Simulation summary

Ta2Si (space group P4/nmm)
functional: r2SCAN meta-GGA
magnetization M: 0.0 Bohr magnetons per atom